DFT results

| Crystal | System | Method | F kinetic energy perpendicular to the surface at 5.21 fs [eV] | F kinetic energy perpendicular to the surface at 10.69 fs [eV] | F kinetic energy perpendicular to the surface at 15.65 fs [eV] | F kinetic energy perpendicular to the surface at 22.46 fs [eV] | F kinetic energy perpendicular to the surface at 30.44 fs [eV] | F kinetic energy perpendicular to the surface at 37.9 fs [eV] |
|---|---|---|---|---|---|---|---|---|
| initially bare TiN(100), then modified (N replaced by 3 F: 5.6 per nm²) | recoil ejection of F from the surface, kick along the outward normal to the F atom, which has 3 F-Ti bonds to the surface and lies 2.81 Å below the highest atom, 0.71 nm² cell at 0 K, one trajectory after a recoil of 10.77 eV | r²SCAN molecular dynamics | 10.11 | 8.72 | 7.10 | 5.13 | 3.84 | 3.28 |